Relaxed structures from a DFT study of interstitial O near the interface of orthorhombic Hf0.5Zr0.5O2(100) on amorphous SiO2

They can include metastable forms and reference structures, such as a clean host or a free molecule. Learned potentials proposed many of the starting structures, and made any amorphous part.

A periodic cell (Hf25O175Si37Zr25, net moment 2 μB), relaxed in r2SCAN:
262
Lattice="11.3069 0 0 0.0483 11.343 0 0 0 25.8547" pbc="T T T"
O 9.671 7.989 0.008
O 11.176 10.269 0.037
O 6.725 1.054 0.14
O 2.858 6.002 0.179
O 4.923 7.646 0.231
O 9.298 1.86 0.259
O 0.32 6.769 0.328
O 7.246 8.829 0.253
O 4.875 4.112 0.394
O 2.436 10.918 0.373
Zr 2.417 1.837 0.949
Zr 9.099 4.108 0.932
Hf 1.075 4.958 0.934
Hf 3.544 9.3 1.072
Zr 11.286 8.603 1.19
Hf 5.907 2.767 1.345
Zr 4.637 5.83 1.297
Zr 6.829 10.688 1.267
Hf 10.456 0.606 1.433
Hf 8.222 7.394 1.403
O 8.793 10.727 1.735
O 4.251 1.583 1.767
O 10.903 3.671 1.813
O 6.586 6.195 1.855
O 1.849 8.44 1.888
O 7.683 3.313 2.415
O 2.021 3.413 2.426
O 5.317 10.077 2.4
O 0.933 1.084 2.456
O 8.889 5.603 2.578
O 9.909 7.919 2.563
O 6.484 1.015 2.736
O 3.214 5.583 2.678
O 4.15 7.916 2.664
O 11.031 10.231 2.691
O 0.698 6.109 2.939
O 5.285 4.017 2.997
O 7.482 8.667 2.968
O 3.007 10.715 3.02
O 9.778 1.613 3.103
Zr 4.597 0.503 3.617
Zr 0.258 2.851 3.611
Zr 7.054 5.111 3.647
Zr 2.415 7.322 3.624
Zr 9.267 9.689 3.728
Hf 7.944 1.808 4.017
Hf 3.425 4.074 4.021
Hf 10.302 6.294 4.014
Hf 5.646 8.583 3.961
Hf 1.255 10.879 3.982
O 3.485 1.982 4.441
O 10.318 4.232 4.506
O 5.812 6.521 4.466
O 1.244 8.791 4.507
O 8.092 11.096 4.523
O 0.502 1.28 5.023
O 5.061 10.33 5.021
O 7.289 3.551 5.056
O 2.749 5.812 5.136
O 9.57 8.088 5.066
O 1.667 3.559 5.219
O 8.464 5.828 5.221
O 6.18 1.287 5.329
O 3.939 8.078 5.268
O 10.716 10.376 5.285
O 4.679 4.246 5.718
O 0.177 6.518 5.72
O 6.963 8.801 5.672
O 2.469 11.078 5.717
O 9.163 2.011 5.762
Zr 2.297 1.806 6.284
Zr 9.104 4.084 6.298
Zr 4.57 6.345 6.29
Zr 0.078 8.626 6.287
Zr 6.85 10.875 6.291
Hf 10.364 0.627 6.611
Hf 8.135 7.428 6.603
Hf 3.638 9.673 6.613
Hf 5.852 2.87 6.656
Hf 1.365 5.137 6.662
O 6.431 6.237 7.114
O 1.92 8.544 7.148
O 4.138 1.724 7.161
O 10.946 3.977 7.158
O 8.685 10.82 7.176
O 0.815 1.139 7.591
O 5.389 10.222 7.635
O 7.623 3.424 7.72
O 3.143 5.657 7.709
O 9.903 7.957 7.666
O 2.001 3.397 7.909
O 8.779 5.694 7.852
O 4.265 7.969 7.871
O 11.057 10.229 7.863
O 6.516 1.151 7.976
O 7.523 8.568 8.331
O 9.755 1.735 8.436
O 5.244 3.955 8.426
O 0.747 6.262 8.362
O 3.051 10.814 8.389
Zr 0.174 2.896 8.948
Zr 6.938 5.219 8.912
Zr 2.5 7.436 8.918
Zr 9.242 9.745 8.906
Zr 4.707 0.648 8.967
Hf 10.213 6.405 9.218
Hf 1.222 10.857 9.195
Hf 7.918 1.906 9.319
Hf 3.415 4.07 9.33
Hf 5.699 8.685 9.267
O 5.666 6.575 9.685
O 1.249 8.809 9.714
O 10.231 4.338 9.812
O 3.531 2.028 9.935
O 8.246 11.263 9.955
O 0.717 1.26 10.093
O 5.186 10.445 10.208
O 2.736 5.832 10.289
O 9.604 8.161 10.265
O 7.283 3.667 10.428
O 8.379 5.992 10.434
O 10.739 10.411 10.423
O 1.551 3.596 10.54
O 6.159 1.431 10.623
O 3.884 8.213 10.563
O 6.968 8.895 10.938
O 11.317 6.503 11.049
O 9.207 2.177 11.108
O 4.626 4.274 11.12
O 2.422 10.986 11.273
Zr 2.17 1.744 11.546
Zr 8.998 4.314 11.524
Zr 4.447 6.425 11.473
Zr 0.119 8.639 11.483
Zr 6.738 10.91 11.628
Hf 9.939 0.348 11.815
Hf 8.235 7.597 11.883
Hf 5.895 2.981 12.042
Hf 1.247 5.197 11.957
O 6.372 6.446 12.182
O 1.805 8.254 12.342
Hf 3.339 9.501 12.365
O 10.836 3.986 12.51
O 8.467 10.727 12.51
O 0.377 1.433 12.579
O 3.93 1.498 12.856
O 3.026 5.879 12.887
O 9.916 8.153 12.943
O 8.754 5.83 13.031
O 11.006 10.317 13.03
O 2.069 3.35 13.056
O 5.089 10.551 13.062
O 6.412 1.256 13.184
O 7.318 3.907 13.191
O 4.615 7.841 13.205
O 9.382 1.983 13.332
Si 10.926 2.619 13.371
Si 6.09 7.306 13.597
O 7.285 8.341 13.57
Si 5.038 0.663 13.802
O 4.612 3.35 13.764
O 0.799 5.872 13.833
Si 10.353 9.252 14.079
Si 7.742 5.188 14.158
O 2.695 9.895 14.227
Si 3.053 3.476 14.347
Si 2.28 6.136 14.376
O 6.438 6.082 14.645
O 0.039 2.711 14.896
O 0.318 8.696 14.893
O 2.889 4.854 15.176
O 2.565 7.452 15.247
Si 1.888 8.937 15.236
O 9.212 9.591 15.172
O 4.853 0.775 15.408
O 2.827 2.304 15.45
O 8.624 4.973 15.497
O 0.36 0.272 16.019
Si 11.155 1.788 16.206
Si 4.09 1.881 16.369
O 9.56 1.694 16.502
O 9.508 7.325 16.457
O 5.001 3.221 16.586
Si 9.383 5.737 16.727
Si 9.216 8.916 16.659
O 1.796 9.545 16.757
O 10.774 4.958 17.027
Si 0.542 10.477 17.189
O 7.471 3.045 17.31
O 0.589 2.613 17.382
O 7.786 9.115 17.447
O 10.451 9.651 17.435
Si 8.716 2.161 17.796
Si 6.031 3.577 17.783
O 3.666 1.398 17.864
Si 11.073 3.792 18.131
O 8.632 5.553 18.134
O 6.102 5.144 18.208
O 0.828 11.326 18.539
O 8.162 0.865 18.575
O 9.72 3.069 18.7
Si 7.077 8.898 18.917
O 5.574 2.702 19.065
Si 7.351 5.8 19.051
O 5.458 9.024 19.183
Si 4.243 1.827 19.341
O 7.337 7.373 19.348
O 0.627 4.345 19.351
O 1.267 6.902 19.704
O 7.764 9.972 19.912
Si 8.438 0.07 19.951
Si 0.294 10.942 20.014
O 4.67 0.498 20.129
O 0.539 9.366 20.112
O 10.047 11.227 20.177
O 3.294 2.653 20.385
Si 1.147 5.436 20.384
O 3.077 8.729 20.414
O 7.491 5.051 20.47
Si 1.546 8.231 20.592
Si 4.684 8.774 20.609
O 2.617 5.087 20.922
O 0.991 0.446 21.148
O 7.919 0.97 21.167
O 5.076 4.372 21.188
Si 3.568 3.902 21.42
O 5.173 7.42 21.355
Si 4.677 0.137 21.714
Si 6.568 4.616 21.721
O 0.173 5.52 21.679
O 5.073 9.915 21.697
O 1.094 7.928 22.123
O 7.18 3.259 22.32
O 3.258 0.389 22.385
Si 7.216 1.659 22.413
O 5.735 1.034 22.54
Si 1.691 0.646 22.571
Si 0.449 6.615 22.847
O 6.474 5.763 22.863
Si 5.441 7.013 22.904
O 3.387 3.664 23.02
O 1.402 2.131 23.152
O 4.063 6.675 23.662
O 10.391 6.783 23.688
O 1.213 10.916 23.677
O 8.085 1.362 23.756
O 6.15 8.215 23.75
O 1.596 6.184 23.886
Si 2.518 2.849 24.126
Si 2.806 6.938 24.682
O 3.315 1.731 24.962
O 2.631 8.468 25.174
Si 7.922 1.883 25.257
Si 10.176 6.442 25.273
Si 5.861 8.671 25.256
Si 1.129 11.098 25.264
O 1.871 3.583 25.476
O 10.671 4.789 25.508
O 7.434 3.389 25.617
O 5.191 10.098 25.633
O 0.586 1.226 25.783
O 8.628 5.895 25.815

A periodic cell (Hf25O175Si37Zr25, charge +1, net moment 1 μB), relaxed in r2SCAN:
262
Lattice="11.3069 0 0 0.0483 11.343 0 0 0 25.8547" pbc="T T T"
O 11.177 10.274 0.029
O 6.72 1.064 0.148
O 2.863 6.008 0.157
O 4.934 7.649 0.216
O 7.252 8.836 0.248
O 9.295 1.875 0.28
O 0.326 6.772 0.313
O 4.862 4.106 0.4
O 2.436 10.918 0.371
Zr 2.419 1.839 0.939
Zr 9.103 4.116 0.928
Hf 1.081 4.961 0.917
Hf 3.545 9.29 1.038
Zr 11.284 8.604 1.175
Hf 5.906 2.77 1.348
Zr 4.635 5.837 1.279
Zr 6.823 10.691 1.259
Hf 10.458 0.606 1.427
Hf 8.223 7.395 1.387
O 8.79 10.731 1.736
O 4.247 1.586 1.774
O 10.907 3.682 1.817
O 6.587 6.189 1.847
O 1.851 8.442 1.875
O 7.685 3.317 2.422
O 2.022 3.413 2.428
O 5.314 10.087 2.4
O 0.929 1.088 2.465
O 8.891 5.604 2.573
O 4.155 7.917 2.645
O 9.905 7.923 2.55
O 6.485 1.019 2.733
O 3.214 5.587 2.665
O 11.032 10.23 2.683
O 0.699 6.118 2.935
O 5.285 4.013 3.006
O 7.478 8.665 2.964
O 3.002 10.72 3.039
O 9.782 1.612 3.109
Zr 4.593 0.509 3.609
Zr 0.256 2.851 3.601
Zr 7.053 5.112 3.633
Zr 2.413 7.328 3.603
Zr 9.261 9.693 3.709
Hf 5.64 8.589 3.946
Hf 7.945 1.809 4.006
Hf 3.421 4.075 4.006
Hf 10.3 6.298 3.999
Hf 1.247 10.881 3.978
O 3.469 1.98 4.451
O 10.319 4.231 4.511
O 5.812 6.526 4.462
O 1.231 8.79 4.499
O 8.08 11.095 4.522
O 5.054 10.334 5.029
O 0.496 1.285 5.052
O 7.293 3.553 5.061
O 2.743 5.812 5.126
O 9.564 8.089 5.051
O 1.663 3.559 5.224
O 8.459 5.827 5.211
O 6.164 1.295 5.315
O 3.933 8.079 5.253
O 10.7 10.383 5.278
O 4.675 4.248 5.711
O 0.163 6.512 5.723
O 6.951 8.805 5.675
O 2.45 11.078 5.73
O 9.153 2.003 5.77
Zr 2.286 1.806 6.272
Zr 9.106 4.08 6.283
Zr 4.574 6.34 6.265
Zr 0.063 8.628 6.266
Zr 6.845 10.888 6.27
Hf 10.363 0.627 6.618
Hf 5.869 2.882 6.638
Hf 1.361 5.138 6.647
Hf 8.119 7.42 6.576
Hf 3.635 9.67 6.595
O 6.429 6.217 7.107
O 1.92 8.535 7.123
O 4.133 1.733 7.157
O 10.944 3.959 7.174
O 8.672 10.826 7.177
O 9.877 7.96 7.649
O 0.823 1.136 7.654
O 7.63 3.424 7.728
O 3.145 5.654 7.702
O 5.388 10.232 7.657
O 8.782 5.682 7.838
O 11.035 10.22 7.844
O 6.526 1.157 7.947
O 1.989 3.399 7.925
O 4.274 7.974 7.859
O 7.501 8.55 8.331
O 5.244 3.944 8.417
O 0.746 6.262 8.351
O 3.04 10.805 8.376
O 9.758 1.724 8.452
Zr 4.715 0.663 8.891
Zr 0.178 2.901 8.949
Zr 6.949 5.207 8.905
Zr 2.493 7.442 8.877
Zr 9.194 9.747 8.892
Hf 10.2 6.422 9.174
Hf 1.202 10.848 9.164
Hf 7.924 1.912 9.338
Hf 3.42 4.071 9.318
Hf 5.691 8.684 9.262
O 5.7 6.608 9.679
O 1.206 8.8 9.655
O 10.297 4.344 9.824
O 3.484 1.974 9.907
O 8.142 11.239 9.969
O 0.543 1.223 10.225
O 9.59 8.155 10.234
O 5.104 10.465 10.249
O 2.729 5.84 10.265
O 7.317 3.68 10.432
O 8.408 5.966 10.408
O 10.672 10.401 10.386
O 3.889 8.207 10.544
O 6.098 1.477 10.575
O 1.609 3.562 10.621
O 7.007 8.978 10.95
O 4.65 4.287 11.05
O 11.302 6.55 11.019
O 9.166 2.158 11.163
O 2.276 10.886 11.153
Zr 0.112 8.668 11.437
Zr 2.266 1.61 11.52
Zr 9.058 4.277 11.516
Zr 4.466 6.411 11.45
Zr 6.597 10.986 11.528
Hf 10.3 0.567 11.691
Hf 8.235 7.557 11.833
Hf 1.257 5.295 11.861
Hf 5.922 3.077 12.12
O 6.397 6.391 12.161
O 1.81 8.235 12.287
Hf 3.343 9.493 12.309
O 10.909 3.975 12.513
O 8.531 11.163 12.641
O 0.466 1.515 12.734
O 3.026 5.853 12.846
O 3.589 1.126 12.937
O 9.884 8.211 12.884
O 8.805 5.825 12.996
O 10.976 10.346 12.959
O 6.18 1.249 13.088
O 5.153 10.421 13.059
O 7.483 3.829 13.236
O 4.635 7.779 13.179
O 1.981 3.378 13.278
O 8.907 0.75 13.489
Si 0.384 2.948 13.476
O 7.306 8.317 13.522
O 4.632 3.494 13.624
Si 6.121 7.266 13.578
Si 4.862 0.542 13.774
O 0.821 5.864 13.796
Si 10.366 9.274 14.038
Si 7.84 5.176 14.163
O 2.702 9.907 14.157
Si 2.3 6.158 14.343
Si 3.244 3.573 14.412
O 6.515 6.053 14.621
O 0.336 8.713 14.819
O 11.112 2.759 14.915
O 9.222 9.614 15.127
O 2.948 4.944 15.203
O 2.575 7.488 15.19
Si 1.901 8.964 15.186
O 4.818 0.706 15.391
O 2.91 2.381 15.46
O 8.725 4.998 15.494
O 0.387 0.315 15.969
Si 11.105 1.793 16.217
Si 4.139 1.85 16.369
O 9.544 7.366 16.446
O 5.085 3.174 16.541
O 9.544 1.611 16.586
Si 9.231 8.954 16.635
Si 9.438 5.779 16.741
O 1.81 9.581 16.695
O 10.831 5.015 17.062
Si 0.569 10.52 17.147
O 0.587 2.635 17.345
O 7.522 3.09 17.321
O 7.804 9.154 17.423
O 10.474 9.702 17.38
Si 6.064 3.591 17.765
O 3.7 1.398 17.863
Si 8.724 2.18 17.856
Si 11.112 3.816 18.137
O 8.653 5.582 18.121
O 6.115 5.165 18.166
O 0.824 0.007 18.502
O 8.106 0.934 18.659
O 9.759 3.099 18.712
Si 7.09 8.921 18.896
O 5.586 2.736 19.049
Si 7.357 5.819 19.022
O 5.475 9.061 19.175
Si 4.268 1.846 19.341
O 0.697 4.333 19.348
O 7.335 7.391 19.306
O 1.308 6.907 19.689
O 7.803 9.966 19.901
Si 8.459 0.069 19.974
Si 0.327 10.952 19.974
O 4.709 0.525 20.133
O 0.567 9.374 20.055
O 10.081 11.251 20.102
O 3.308 2.666 20.377
O 7.495 5.069 20.439
Si 1.185 5.445 20.378
O 3.097 8.751 20.419
Si 1.565 8.245 20.572
Si 4.706 8.797 20.604
O 2.648 5.105 20.942
O 1.013 0.436 21.13
O 7.978 0.9 21.247
O 5.1 4.359 21.193
O 5.199 7.437 21.34
Si 3.589 3.906 21.423
Si 4.701 0.157 21.716
Si 6.597 4.617 21.702
O 0.186 5.534 21.655
O 5.1 9.934 21.696
O 1.082 7.951 22.098
O 7.234 3.261 22.28
O 3.276 0.398 22.38
Si 7.242 1.664 22.425
O 5.748 1.066 22.545
Si 1.705 0.646 22.557
O 6.499 5.766 22.844
Si 0.452 6.631 22.822
Si 5.464 7.015 22.885
O 3.403 3.661 23.023
O 1.411 2.128 23.142
O 4.083 6.677 23.646
O 10.397 6.782 23.673
O 6.169 8.216 23.739
O 1.225 10.921 23.669
O 8.095 1.383 23.78
O 1.604 6.203 23.859
Si 2.523 2.847 24.117
Si 2.819 6.939 24.654
O 3.316 1.73 24.963
O 2.647 8.47 25.155
Si 5.874 8.674 25.24
Si 7.921 1.896 25.273
Si 10.181 6.444 25.257
Si 1.131 11.102 25.254
O 1.873 3.583 25.468
O 10.675 4.79 25.504
O 7.428 3.4 25.632
O 5.199 10.1 25.624
O 0.587 1.228 25.784
O 8.632 5.898 25.806
O 9.674 7.989 25.85

A periodic cell (Hf25O175Si37Zr25), relaxed in r2SCAN:
262
Lattice="11.3069 0 0 0.0483 11.343 0 0 0 25.8547" pbc="T T T"
O 11.181 10.273 0.025
O 6.721 1.07 0.144
O 2.867 6.011 0.16
O 4.936 7.652 0.221
O 7.255 8.841 0.245
O 9.298 1.883 0.276
O 0.333 6.78 0.311
O 4.867 4.118 0.392
O 2.438 10.922 0.369
Zr 2.415 1.845 0.946
Zr 9.105 4.124 0.934
Hf 1.085 4.971 0.933
Hf 3.549 9.302 1.055
Zr 11.289 8.608 1.182
Hf 5.904 2.78 1.347
Zr 4.638 5.84 1.291
Zr 6.826 10.698 1.262
Hf 10.458 0.612 1.428
Hf 8.224 7.402 1.391
O 8.792 10.738 1.727
O 4.246 1.595 1.767
O 10.909 3.686 1.814
O 6.591 6.195 1.844
O 1.855 8.445 1.872
O 7.683 3.323 2.418
O 2.02 3.417 2.427
O 5.314 10.088 2.396
O 0.932 1.092 2.457
O 8.892 5.611 2.571
O 9.907 7.929 2.552
O 6.48 1.025 2.727
O 3.204 5.589 2.663
O 4.155 7.92 2.651
O 11.032 10.238 2.679
O 0.696 6.124 2.929
O 5.282 4.029 2.994
O 7.479 8.673 2.958
O 3.004 10.723 3.024
O 9.781 1.619 3.101
Zr 4.595 0.515 3.614
Zr 0.256 2.857 3.608
Zr 7.055 5.12 3.641
Zr 2.416 7.332 3.616
Zr 9.264 9.699 3.717
Hf 7.942 1.818 4.007
Hf 3.421 4.082 4.015
Hf 10.301 6.305 4.007
Hf 5.644 8.595 3.955
Hf 1.251 10.886 3.978
O 3.474 1.988 4.442
O 10.322 4.239 4.504
O 5.814 6.533 4.456
O 1.234 8.796 4.491
O 8.078 11.103 4.508
O 0.498 1.289 5.038
O 5.054 10.341 5.024
O 7.289 3.561 5.054
O 2.743 5.819 5.126
O 9.565 8.096 5.051
O 1.667 3.563 5.225
O 8.464 5.833 5.211
O 6.164 1.303 5.307
O 3.937 8.085 5.256
O 10.708 10.386 5.267
O 4.675 4.256 5.706
O 0.17 6.521 5.716
O 6.954 8.812 5.668
O 2.459 11.085 5.717
O 9.155 2.013 5.75
Zr 2.289 1.81 6.282
Zr 9.106 4.087 6.292
Zr 4.571 6.349 6.279
Zr 0.065 8.637 6.275
Zr 6.847 10.898 6.278
Hf 10.361 0.635 6.612
Hf 5.862 2.885 6.647
Hf 8.12 7.432 6.587
Hf 3.638 9.681 6.608
Hf 1.359 5.143 6.659
O 6.428 6.226 7.1
O 1.924 8.544 7.116
O 4.128 1.743 7.158
O 10.945 3.971 7.163
O 8.678 10.824 7.151
O 0.824 1.14 7.632
O 9.885 7.964 7.643
O 7.627 3.434 7.718
O 3.146 5.66 7.701
O 5.393 10.238 7.651
O 8.78 5.693 7.838
O 11.037 10.229 7.834
O 6.514 1.17 7.935
O 1.983 3.404 7.935
O 4.276 7.984 7.864
O 0.75 6.277 8.344
O 7.505 8.552 8.327
O 9.759 1.736 8.407
O 5.24 3.954 8.414
O 3.041 10.817 8.373
Zr 4.727 0.657 8.92
Zr 6.947 5.22 8.912
Zr 2.497 7.452 8.886
Zr 9.202 9.764 8.904
Zr 0.171 2.892 8.963
Hf 10.203 6.436 9.181
Hf 1.193 10.857 9.171
Hf 7.931 1.921 9.331
Hf 3.419 4.066 9.335
Hf 5.704 8.703 9.281
O 1.207 8.805 9.647
O 5.698 6.612 9.679
O 10.307 4.366 9.809
O 3.501 1.98 9.929
O 8.12 11.247 9.891
O 0.58 1.232 10.193
O 9.595 8.165 10.235
O 5.139 10.475 10.243
O 2.729 5.846 10.264
O 7.306 3.701 10.424
O 8.412 5.979 10.408
O 10.663 10.414 10.383
O 3.899 8.215 10.544
O 6.129 1.488 10.595
O 1.611 3.569 10.63
O 11.3 6.552 11.018
O 7.01 8.966 10.958
O 9.195 2.192 11.062
O 4.65 4.294 11.053
O 2.284 10.875 11.142
Zr 0.116 8.69 11.442
Zr 2.238 1.597 11.522
Zr 9.057 4.278 11.497
Zr 4.465 6.415 11.454
Zr 6.67 11.003 11.585
Hf 10.182 0.542 11.775
Hf 1.248 5.3 11.863
Hf 8.243 7.569 11.85
Hf 5.924 3.072 12.118
O 6.396 6.378 12.161
O 1.829 8.218 12.27
Hf 3.345 9.497 12.307
O 10.899 3.98 12.513
O 8.533 10.931 12.552
O 0.433 1.511 12.725
O 3.025 5.839 12.849
O 9.899 8.199 12.891
O 11.084 10.288 12.938
O 3.555 1.096 12.953
O 8.804 5.817 12.996
O 6.159 1.255 13.103
O 5.16 10.414 13.06
O 7.484 3.819 13.229
O 4.635 7.763 13.189
O 1.962 3.366 13.282
O 8.989 0.679 13.419
Si 0.361 2.937 13.468
O 7.308 8.284 13.548
O 4.613 3.477 13.617
Si 6.12 7.24 13.582
Si 4.846 0.531 13.772
O 0.818 5.864 13.8
Si 10.375 9.289 14.025
Si 7.841 5.162 14.155
O 2.703 9.89 14.162
Si 2.299 6.151 14.342
Si 3.227 3.562 14.405
O 6.506 6.02 14.623
O 0.324 8.709 14.848
O 11.103 2.761 14.918
O 9.231 9.601 15.127
O 2.941 4.932 15.204
O 2.57 7.475 15.2
Si 1.893 8.953 15.187
O 4.803 0.694 15.396
O 2.899 2.378 15.469
O 8.723 4.992 15.494
O 0.39 0.31 15.971
Si 11.095 1.784 16.206
Si 4.132 1.843 16.364
O 5.083 3.164 16.543
O 9.549 7.358 16.463
O 9.541 1.597 16.598
Si 9.242 8.95 16.625
Si 9.436 5.771 16.738
O 1.817 9.576 16.7
O 10.828 5.005 17.067
Si 0.572 10.512 17.143
O 0.577 2.623 17.345
O 7.522 3.087 17.327
O 7.815 9.148 17.425
O 10.477 9.699 17.389
Si 6.061 3.586 17.761
O 3.697 1.397 17.866
Si 8.721 2.172 17.858
Si 11.106 3.804 18.136
O 8.651 5.573 18.122
O 6.11 5.161 18.165
O 0.879 11.342 18.502
O 8.095 0.931 18.668
O 9.753 3.09 18.72
Si 7.099 8.916 18.892
Si 7.356 5.813 19.018
O 5.584 2.738 19.052
O 5.482 9.059 19.176
Si 4.268 1.846 19.34
O 7.333 7.385 19.309
O 0.688 4.324 19.352
O 1.297 6.903 19.688
O 7.807 9.958 19.906
Si 8.459 0.064 19.976
Si 0.329 10.951 19.971
O 4.712 0.527 20.134
O 0.566 9.373 20.066
O 10.082 11.251 20.1
O 3.308 2.664 20.379
O 7.491 5.063 20.437
Si 1.178 5.44 20.377
O 3.099 8.738 20.407
Si 1.565 8.24 20.569
Si 4.707 8.793 20.6
O 2.644 5.103 20.935
O 1.009 0.439 21.13
O 5.094 4.366 21.195
O 7.981 0.892 21.253
O 5.201 7.437 21.343
Si 3.584 3.906 21.423
Si 4.698 0.157 21.716
Si 6.593 4.617 21.701
O 0.188 5.531 21.66
O 5.088 9.932 21.695
O 1.09 7.946 22.097
O 7.224 3.256 22.275
O 3.273 0.408 22.375
Si 7.242 1.659 22.428
O 5.75 1.056 22.549
Si 1.702 0.652 22.557
O 6.502 5.767 22.842
Si 0.459 6.629 22.827
Si 5.466 7.016 22.89
O 3.396 3.664 23.022
O 1.406 2.135 23.14
O 4.087 6.674 23.648
O 10.403 6.786 23.675
O 6.169 8.217 23.743
O 1.226 10.925 23.668
O 8.098 1.389 23.78
O 1.613 6.204 23.86
Si 2.518 2.851 24.122
Si 2.825 6.944 24.661
O 3.311 1.732 24.96
O 2.654 8.476 25.153
Si 5.873 8.678 25.246
Si 7.922 1.904 25.276
Si 10.186 6.449 25.262
Si 1.133 11.104 25.255
O 1.872 3.589 25.472
O 10.679 4.798 25.508
O 7.431 3.408 25.628
O 5.2 10.105 25.623
O 0.586 1.23 25.778
O 8.635 5.904 25.805
O 9.678 7.994 25.852
